DFT results

## hydroxylated (-111) face of monoclinic-phase HfO2 bearing 2.3 terminal and 2.3 bridging OH groups per square nanometer, surface Hf atom (bonded to 6 O, and to S of the adsorbate; 1.8 Å below the adsorbate-free surface's top heavy atom) beside intact adsorbed HexSH, adsorbed at a surface density of 0.76 × 10¹⁴ per cm²
HSE06 ΔSCF on r2SCAN+rVV10 geometries results
remark: its lab check passed, but had no case like this; its calibration, in a metal, may not carry over; less sure for a transition metal in a compound
Hf 4f7/2 binding energy (referenced to the vacuum level of the adsorbate-free surface, calibrated to one measured line): 21.40 eV

## silanol-terminated SiO2 (α-cristobalite, (101) face) with 4.9 single ≡Si–OH sites per nm², Hf atom (in C7H13HfN2; bonded to 2 N and 5 C, and to O of the surface) of the adsorbed product of the step O-Hf(C5H5)(NMe2)2* + NH3 → O-Hf(C5H5)(NH2)(NMe2)* + HNMe2 (earlier: HfCp(NMe2)3 binds at O-H and loses NMe2 as HNMe2), adsorbed at a surface density of 0.61 × 10¹⁴ per cm²
PBEsol ΔSCF on r2SCAN+rVV10 geometries results
remark: its lab check passed, but had no case like this; its calibration, in a metal, may not carry over; the product may have lower forms; less sure for a transition metal in a compound
Hf 4f7/2 binding energy (referenced to the vacuum level of the adsorbate-free surface, calibrated to one measured line): 21.42 eV